Calculated properties

## Cd1 Pb2 Se4 Sn1(11-20) surface (R3m, #160), 8.4 Å thick layer
hybrid DFT (HSE06) results
mean distance to the nearest neighbour: 2.752 Å
distance between the film's outermost nuclei: 7.093 Å
shortest distance between two atoms: 2.648 Å